Simulation summary

PET-MAD-S 1.6 (machine-learned potential) predicts that PdAu$_8$ in I4/mmm has a C44 of 31.17 GPa, a VRH Poisson's ratio of 0.404, a polycrystalline longitudinal sound velocity of 2.945 km/s, a transverse sound velocity v$_t$ of the polycrystalline aggregate of 1.181 km/s and a Debye characteristic temperature from elastic data of 153.4 K.

GGA-PBEsol gives Ca2Ag in P-62m a C44 of 20.53 GPa, a VRH Poisson's ratio of 0.325, a polycrystalline longitudinal sound velocity of 3.774 km/s, a transverse sound velocity v$_t$ of the polycrystalline aggregate of 1.923 km/s and a Debye characteristic temperature from elastic data of 208.1 K.

MACE-MPA-0 (machine-learned potential) gives Sc$_4$IrCu$_2$Zn in R$\bar{3}$m a C44 of 42.52 GPa, a VRH Poisson's ratio of 0.282, a polycrystalline longitudinal sound velocity of 4.835 km/s, a transverse sound velocity v$_t$ of the polycrystalline aggregate of 2.666 km/s and a Debye characteristic temperature from elastic data of 340.5 K.

PET-OMat-S (machine-learned potential) predicts that Ta$_3$Fe$_8$Sn in R3m has a C44 of 64.85 GPa, a VRH Poisson's ratio of 0.279, a polycrystalline longitudinal sound velocity of 4.484 km/s, a transverse sound velocity v$_t$ of the polycrystalline aggregate of 2.482 km/s and a Debye characteristic temperature from elastic data of 346.6 K.